PET-MAD-S 1.6 (machine-learned potential) gives NbRu3Al2 [P-3m1] a min. optical phonon freq. at Γ (imag. as negative) of 181.7 cm^-1.

PET-OMAD-S (machine-learned potential) gives orthorhombic WRuO$_{4}$ [Cmmm, no. 65] a min. optical phonon freq. at Γ (imag. as negative) of 91.16 cm^-1.

EAM (force field) predicts that tetragonal CoPtNi [I4mm, no. 107] has a min. optical phonon freq. at Γ (imag. as negative) of 127.2 cm^-1.

PBE+D3(BJ) predicts that rhombohedral ordered In$_{0.5}$Ga$_{0.5}$Se [R3m, no. 160] has a min. optical phonon freq. at Γ (imag. as negative) of 45.99 cm^-1.

rev-vdW-DF2 gives orthorhombic C [Fmmm, no. 69] a min. optical phonon freq. at Γ (imag. as negative) of 842.4 cm^-1.

PBEsol+D3(BJ) gives rhombohedral BiSbSe$_{3}$ [R3m, no. 160] a min. optical phonon freq. at Γ (imag. as negative) of 56.10 cm^-1.

MACE-MPA-0 (machine-learned potential) gives monoclinic MgSiO$_{3}$ [C2/m, no. 12] a min. optical phonon freq. at Γ (imag. as negative) of 142.6 cm^-1.

MACE-MPA-0 (machine-learned potential) gives orthorhombic ordered Ta$_{0.5}$Nb$_{0.5}$P [Pmm2, no. 25] a min. optical phonon freq. at Γ (imag. as negative) of 79.98 cm^-1.

PET-MAD-S 1.6 (machine-learned potential) predicts that orthorhombic HfTa$_{2}$Si$_{6}$ [C222, no. 21] has a min. optical phonon freq. at Γ (imag. as negative) of 111.5 cm^-1.

MACE-MPA-0+D3(BJ) (machine-learned potential) predicts that Bi2Sb2Se3Te3 [C2/m] has a min. optical phonon freq. at Γ (imag. as negative) of 43.98 cm^-1.

PBEsol predicts that monoclinic FePdAs$_{2}$Se$_{2}$ [P2$_{1}$, no. 4] has a min. optical phonon freq. at Γ (imag. as negative) of 115.5 cm^-1.

MACE-MPA-0 (machine-learned potential) predicts that monoclinic MnPd$_{4}$Zn [P2$_{1}$/m, no. 11] (remark: not the ground state) has a min. optical phonon freq. at Γ (imag. as negative) of 57.12 cm^-1.

PBEsol gives hexagonal TaNbCP [P-6m2, no. 187] a min. optical phonon freq. at Γ (imag. as negative) of 120.7 cm^-1.

PBEsol gives Hf2Ta3C5 [Immm] a min. optical phonon freq. at Γ (imag. as negative) of 102.6 cm^-1.

SevenNet-l3i5 (machine-learned potential) gives orthorhombic ordered Ta$_{0.5}$Nb$_{0.5}$WMo [Amm2, no. 38] a min. optical phonon freq. at Γ (imag. as negative) of 92.10 cm^-1.

MACE-MPA-0+D3(BJ) (machine-learned potential) gives monoclinic ordered HfS$_{0.5}$Se$_{1.5}$ [Pm, no. 6] a min. optical phonon freq. at Γ (imag. as negative) of 54.19 cm^-1.

SevenNet-0 (machine-learned potential) predicts that trigonal KAgIn$_{2}$Se$_{2}$ [P-3m1, no. 164] has a min. optical phonon freq. at Γ (imag. as negative) of 42.07 cm^-1.

PET-OMAD-S (machine-learned potential) predicts that rhombohedral CuInSSe [R3m, no. 160] has a min. optical phonon freq. at Γ (imag. as negative) of 25.51 cm^-1.

PET-OMat-S (machine-learned potential) gives hexagonal ZrMoN$_{2}$ [P-6m2, no. 187] a min. optical phonon freq. at Γ (imag. as negative) of 173.9 cm^-1.

SevenNet-l3i5 (machine-learned potential) gives trigonal MnFe$_{2}$ [P-3m1, no. 164] a min. optical phonon freq. at Γ (imag. as negative) of 114.4 cm^-1.

PET-OMAD-S (machine-learned potential) predicts that LuScSbBi [R3m] has a min. optical phonon freq. at Γ (imag. as negative) of 84.69 cm^-1.

MACE-MPA-0+D3(BJ) (machine-learned potential) gives Sn3ZnO4 [Amm2] a min. optical phonon freq. at Γ (imag. as negative) of 54.66 cm^-1.

PBE predicts that tetragonal CrVO$_{4}$ [I4$_{1}$md, no. 109] has a min. optical phonon freq. at Γ (imag. as negative) of -134.2 cm^-1.

PBEsol predicts that trigonal MnFe$_{2}$Co [P3m1, no. 156] has a min. optical phonon freq. at Γ (imag. as negative) of 155.3 cm^-1.

MACE-MPA-0 (machine-learned potential) predicts that SnSi2Ge3 [I-4m2] has a min. optical phonon freq. at Γ (imag. as negative) of 68.20 cm^-1.

SevenNet-0 (machine-learned potential) predicts that trigonal VNbCN [P3m1, no. 156] has a min. optical phonon freq. at Γ (imag. as negative) of 74.74 cm^-1.

SevenNet-0 (machine-learned potential) gives monoclinic Li$_{2}$Au$_{3}$Sn [C2/m, no. 12] a min. optical phonon freq. at Γ (imag. as negative) of 41.38 cm^-1.

PET-OMat-S+D3(BJ) (machine-learned potential) predicts that trigonal ordered InSe$_{0.5}$S$_{0.5}$ [P-3m1, no. 164] has a min. optical phonon freq. at Γ (imag. as negative) of 19.00 cm^-1.

PBE gives monoclinic Ni$_{2}$AuAg [C2/m, no. 12] a min. optical phonon freq. at Γ (imag. as negative) of 103.3 cm^-1.

MACE-MPA-0 (machine-learned potential) gives CoCu [P-3m1] a min. optical phonon freq. at Γ (imag. as negative) of 83.68 cm^-1.

PBE+D3(BJ) gives InGaSeTe [R3m] a min. optical phonon freq. at Γ (imag. as negative) of 42.79 cm^-1.

SevenNet-0 (machine-learned potential) predicts that tetragonal ScTaMnCo [P4mm, no. 99] has a min. optical phonon freq. at Γ (imag. as negative) of 105.2 cm^-1.